Calculated properties

According to PBE+D3, In₃PAs₂ (Imm2) has a highest zone-centre vibration of the computed cell of 304.0 cm⁻¹.